DFT results

## wurtzite ZnO (space group P63mc), Cu on Zn's site next to interstitial Li, charge +1, spin 1/2, about C1 symmetry, nucleus: O with 1 Cu at 1.96 Å and 3 Zn at 2.00 to 2.02 Å, 1.96 Å from the atom with the most spin
HSE06 results
atomic p spin population ρp (PAW sphere): 0.066 electrons

## Ir in place of one Al atom in the top plane of the Al-terminated NiAl(100) surface
RPBE on rescaled rev-vdW-DF2 geometries results
remark: the same calculation in rev-vdW-DF2 missed its lab check on pure metals
energy of the impurity at this site relative to the same kind of site 5.7 Å deep (negative means more stable here): -1.42 eV

## (101) face of α-cristobalite (SiO₂) bearing 4.9 NH₂ per square nanometre, reaction N-H* + SiH2(NEt2)2 → N-SiH2(NEt2)* + HNEt2 (first ligand exchange), simulation box cross-sectional area: 1.63 nm2
rev-vdW-DF2//r²SCAN+rVV10 results
remark: r2SCAN+rVV10 missed its lab check on barriers; the surface is metastable, as it has a lower form
transition-state energy above the adsorbed reactants: 1.35 eV
ΔE‡ relative to separated reactants: 0.51 eV
backward barrier from an intermediate: 1.36 eV
overall activation energy (maximum energy increase from any state to any later state, including desorption): 1.35 eV

## Si(111), with one H on each top Si atom, etch step (*Si)GeH2(OH) + H(g) → *Si• + GeH3(OH)(g) (H• breaking the last Ge-Si back bond, from the Ge side), 1.15 nm² cell
HSE06-D3(BJ)//r²SCAN+rVV10 results
remark: not checked against measurements
pre-reaction adsorption energy (negative = favorable): -0.02 eV
E(separated products) − E(separated reactants): -0.64 eV
adsorbed product complex energy with respect to the isolated reactants: -0.98 eV
E_des of the gaseous product: 0.34 eV